Simulation summary

Formula	Functional	Remark	Result
S-site Pd in free-standing 2H-MoS2 single layer	HSE06	a charge is only barely stable	charge state with the lowest formation energy at midgap EF 0.00 e; most positive stable charge state 0.00 e; most negative stable charge state -1 e
interstitial Ni inside the layer in free-standing monolayer 1T-PtSe2	dielectric-dependent range-separated hybrid r2SCAN	-	charge state with the lowest formation energy at midgap EF 0.00 e; most positive stable charge state 1 e; most negative stable charge state -1 e
W-site Te in free-standing 2H-WTe2 single layer	HSE06	-	charge state with the lowest formation energy at midgap EF 0.00 e; most positive stable charge state 1 e; most negative stable charge state -1 e
NO substituting for Se in freestanding monolayer 2H-WSe2	HSE06	a charge is only barely stable	charge state with the lowest formation energy at midgap EF 0.00 e; most positive stable charge state 1 e; most negative stable charge state -1 e
S-site Co in free-standing 2H-WS2 single layer	dielectric-dependent range-separated hybrid r2SCAN	-	charge state with the lowest formation energy at midgap EF 0.00 e; most positive stable charge state 1 e; most negative stable charge state -1 e
C on Se's site in free-standing monolayer WSSe (Janus 2H)	r2SCAN+rVV10	-	charge state with the lowest formation energy at midgap EF 0.00 e
free-standing hexagonal BN monolayer with one N atom replaced by Ge	HSE06	-	charge state with the lowest formation energy at midgap EF 0.00 e; most positive stable charge state 1 e; most negative stable charge state -1 e
an adatom of Se on free-standing monolayer 1T-SnSe2	HSE06	-	charge state with the lowest formation energy at midgap EF 0.00 e; most positive stable charge state 2 e; most negative stable charge state 0.00 e
an adatom of In on free-standing monolayer 1T-HfS2	r2SCAN+rVV10	-	charge state with the lowest formation energy at midgap EF 1 e
an adatom of S on free-standing monolayer 1T-ZrS2	HSE06	-	charge state with the lowest formation energy at midgap EF 0.00 e; most positive stable charge state 2 e; most negative stable charge state -2 e
an adatom of Ti on free-standing monolayer 2H-MoTe2	dielectric-dependent range-separated hybrid r2SCAN	-	charge state with the lowest formation energy at midgap EF 1 e; most positive stable charge state 2 e; most negative stable charge state -1 e
Ge on Sn's site in free-standing monolayer SnSe (puckered)	HSE06	-	charge state with the lowest formation energy at midgap EF 0.00 e; lone stable charge state 0.00 e
Se-site Ag in free-standing 2H-MoSe2 single layer	dielectric-dependent range-separated hybrid r2SCAN	-	charge state with the lowest formation energy at midgap EF 0.00 e; most positive stable charge state 1 e; most negative stable charge state -1 e
an adatom of Li on free-standing monolayer 1T-SnS2	dielectric-dependent range-separated hybrid r2SCAN	-	charge state with the lowest formation energy at midgap EF 1 e; most positive stable charge state 1 e; most negative stable charge state -1 e
an adatom of K on free-standing monolayer InSe	dielectric-dependent range-separated hybrid r2SCAN	-	charge state with the lowest formation energy at midgap EF 1 e; most positive stable charge state 1 e; most negative stable charge state 0.00 e
C-for-S substitution in a suspended 2H Janus MoSSe monolayer	dielectric-dependent range-separated hybrid r2SCAN	-	charge state with the lowest formation energy at midgap EF 0.00 e; most positive stable charge state 1 e; most negative stable charge state -1 e
P_Se defect in a free-standing 1T-HfSe2 monolayer	HSE06	-	charge state with the lowest formation energy at midgap EF -1 e; most positive stable charge state 1 e; most negative stable charge state -1 e
interstitial O inside the layer of free-standing monolayer BiOCl	r2SCAN+rVV10	a further charge may be stable	charge state with the lowest formation energy at midgap EF 0.00 e
C_S defect in a free-standing 1T-PtS2 monolayer	HSE06	-	charge state with the lowest formation energy at midgap EF 0.00 e; most positive stable charge state 0.00 e; most negative stable charge state -1 e
Bi_Ga point defect in suspended monolayer GaS	rev-vdW-DF2	-	charge state with the lowest formation energy at midgap EF 0.00 e
isolated H adatom on an unsupported 1T-ZrSe2 monolayer	r2SCAN+rVV10	-	charge state with the lowest formation energy at midgap EF 1 e